DFT results

1. ZnSiSbAs (I212121, orthorhombic): r2SCAN+rVV10 ΔEf -0.10 eV/atom
2. Ca4BN3H2 (R-3m): DFT-r2SCAN pressure dependence of the mean index of refraction d⟨n⟩/dP 7.75 10⁻³ per GPa, stress-optical constant C_max 9 per TPa, maximum acousto-optic figure of merit M2 for longitudinal waves 3.53 10⁻¹⁵ s³/kg, maximum Brillouin figure of merit n⁷p²/(ρv) 272.6 10⁻⁹ m² s/kg
3. NbCsN2 (Fd-3m, cubic): r2SCAN+rVV10 computed band gap Eg 2.03 eV
4. InNiLi2 (F-43m, cubic): DFT-r2SCAN maximum phonon frequency ω_max at the Gamma point (no NAC) 410 cm-1, lowest optical phonon frequency 154 cm-1, phonon ω_rms 265 cm-1
5. SnIn7Ca (Fmm2, orthorhombic), wavelength: 633, thickness: 10: DFT-PBEsol lowest of the three principal plasma energies 5.88 eV, R(633 nm) 84 %, Q_LSP (−ε′/ε″) at 633 nm 1.69, lightness in CIE L*a*b* colour space 93, a* (+ red, − green) 0.00, yellowness (b*) 1
6. CsCaH3 (P63/mmc): DFT-r2SCAN volume per atom 24.1 Å³/atom
7. Tl4BO3Cl (Amm2, orthorhombic): DFT-r2SCAN volume per atom 25.3 Å³/atom
8. RhLaGe (Pnma, orthorhombic): DFT-r2SCAN density 8.52 g cm⁻³, ΔE vs. competing phases 31 meV/atom, cohesive energy of the solid 5.37 eV/atom, DOS at EF 0.31 per eV per atom